Task: estimate the DFT (PBEsol) result for ZrTiIr2Co2Zn2 (space group P-4m2).
Answer: DOS within ~0.4 eV of E_F 0.381 states/eV per atom

Q: What does SCAN+rVV10 give for the neutral titanium self-interstitial (Ti_i) in TiAl7 (space group C2/m) (32-atom simulation cell)?
A: The DOS within ~0.4 eV of E_F is 0.467 states/eV per atom.

Task: estimate the HSE06 hybrid DFT result for Y3Au2Al (space group P4/mmm).
Answer: DOS within ~0.4 eV of E_F 0.425 states/eV per atom, modulus of rigidity (Hill average) 37.86 GPa, E_VRH 97.85 GPa, C11 117.1 GPa, C12 57.68 GPa and C13 60.19 GPa

Task: estimate the OFR2 result for the Ag3Te (10-11) surface (space group P63/mmc) (film thickness 10.6 Å).
Answer: DOS within ~0.2 eV of E_F 0.178 states/eV per atom